Within a dielectric-dependent hybrid with spin–orbit coupling, the interface of PbHfO$_3$ with Ca$_{0.5}$Pb$_{0.5}$HfO$_3$, pseudomorphic on PbHfO$_3$(001) (remark: this method failed a lab check: barrier for electrons) is found to have a barrier height for electrons going from the first layer to the second layer of 1.07 eV.
Within HSE06 with spin–orbit coupling, In0.5Ga0.5P/In0.125Al0.6875Ga0.1875As0.125P0.875 on GaAs(001) is found to have a barrier height for electrons going from the first layer to the second layer of -0.221 eV, a barrier height for holes going from the first layer to the second layer of 0.209 eV, a theoretical E$_g$(first layer) of 1.94 eV and a theoretical E$_g$(second layer) of 1.93 eV.